First-principles data

Crystal	Space group	System	Theory	Remark	Result	observed
VW2MoC4	Pmm2	-	PBEsol	-	mass density 11.72 g/cm³; mean nearest-neighbour distance 2.159 angstrom; unit-cell parameter a 2.876 angstrom; lattice parameter b 5.569 angstrom; c-axis length 4.975 angstrom; avg. NN distance at the V site (6 neighbors) 2.153 angstrom	-
GaIn2AsSb2	I-4m2, tetragonal	-	PET-OMat-S (machine-learned potential)	-	elastic tensor component C44 29.44 GPa; Poisson's ratio (Voigt–Reuss–Hill average) 0.276; hardness (Vickers, empirical estimate) 3.334 GPa; polycrystalline longitudinal sound velocity 3.655 km s⁻¹; aggregate shear-wave velocity VS 2.033 km s⁻¹; Debye temperature derived from elastic moduli 212.3 K	-
B2NP	I-42d	+1% biaxial strain in the (110) plane	SevenNet-0 (machine-learned potential)	-	energy difference ΔE with respect to the unstrained lattice 1.666 meV/atom; mean in-plane stress (negative in compression) 3.135 GPa	-
PtHfSi	F-43m, cubic	-	LDA	-	bulk modulus K 185 GPa	-
rock-salt strontium monoselenide	Fm-3m, cubic	-1.2% (001) biaxial strain	PET-OMat-S (machine-learned potential)	-	energy difference ΔE with respect to the unstrained lattice 2.866 meV/atom; mean in-plane stress (negative in compression) -1.275 GPa	-
Al2IrTi	I-4m2, tetragonal	-	PBEsol	-	DOS within ~0.2 eV of EF 0.460 states/eV per atom; average vF 4.396 10⁵ m/s; shear modulus (VRH average) 71.47 GPa; E_Hill 188.8 GPa; elastic tensor component C11 240.3 GPa; elastic tensor component C12 145.0 GPa	-
rock-salt indium(II) telluride	-	-2% (111) biaxial strain	r2SCAN	doubtful	energy difference ΔE with respect to the unstrained lattice 5.102 meV/atom	-
ZnMg3O4	P4/mmm, tetragonal	-0.8% (001) biaxial strain	PW91	-	energy difference ΔE with respect to the unstrained lattice 1.079 meV/atom; mean in-plane stress (negative in compression) -2.251 GPa	-
cubic niobium(IV) carbide	-	-	PBEsol	-	mass density 7.926 g/cm³; mean nearest-neighbour distance 2.223 angstrom; unit-cell parameter a 4.447 angstrom; avg. NN distance at the Nb site (6 neighbors) 2.223 angstrom	density 7.8 g/cm³ (fcc, pyrolytic deposit), a = 4.454 Å
CsRb3Pd2C4	Cm	-	PBEsol	-	mass density 4.075 g/cm³; mean nearest-neighbour distance 2.169 angstrom; unit-cell parameter a 14.04 angstrom; lattice parameter b 5.399 angstrom; c-axis length 9.373 angstrom; lattice angle β of the conventional cell 131.8 degrees	-
rock-salt strontium monotelluride	Fm-3m, cubic	external pressure of 1 GPa	PBEsol	-	volume 35.0 Å³/atom	-
zinc-blende cadmium(II) telluride	-	external pressure of 6 GPa	PBEsol	-	shear modulus (VRH average) 10.64 GPa; E_Hill 30.35 GPa; elastic tensor component C11 76.10 GPa; elastic tensor component C12 64.56 GPa; elastic tensor component C44 16.01 GPa	CdTe (F-43m) at ambient pressure: shear modulus 14.2 GPa; CdTe (cubic, F-43m) at ambient pressure: Young's modulus 36.52 GPa, C12 36.7 GPa; CdTe (zincblende, F-43m) at ambient pressure: C11 55.7 GPa (77 K), C44 19.94 GPa (298 K)